Computed values

Crystal; Theory; Remark; Activation energy from the adsorbed reactant [eV]
Ti(NH₃)F* → Ti(NH₂)(HF)* on N/Ti-terminated TiN(100); RPBE//rev-vdW-DF2; "only an estimate, as no saddle converged; a reactant or product has no intact minimum"; 1.67
CHOH* → HCO* + H* on Ni(111); r²SCAN+rVV10//rev-vdW-DF2; the same calculation in rev-vdW-DF2 missed its lab check; 0.84